DFT results

Hf$_{4}$AlN$_{3}$ (space group P6$_{3}$/mmc) by DFT-r2SCAN => bulk modulus 205 GPa
CdLa$_{2}$Ge$_{3}$ (space group Pnma) by DFT-PBEsol => bulk modulus 70 GPa